Computed values

According to LDA, NpCuPO (P4/nmm) has a magnetic moment of 0.8 μB per atom.
At the HSE12s level, Fe3MnPtNi7 (Pmmm) (remark: doubtful: the cell isn't fully relaxed) shows a magnetic moment of 1.8 μB per atom.